Computed values

| crystal | system | theory | remark | isotropic component of the boron-11 hyperfine interaction [MHz] | ¹¹B anisotropic hyperfine constant b (A∥ = a + 2b) [MHz] |
|---|---|---|---|---|---|
| h-BN | (B_N–Mg_B) defect complex, at the measured lattice, charge +2, spin 1/2, about Cs symmetry, nucleus: B with 3 N at 1.44 to 1.47 Å, 2.66 Å from the atom with the most spin, mean of 2 alike | HSE06 hybrid DFT | in a test radical the isotropic part was over 25% off the all-electron value | 5.45 | 0.92 |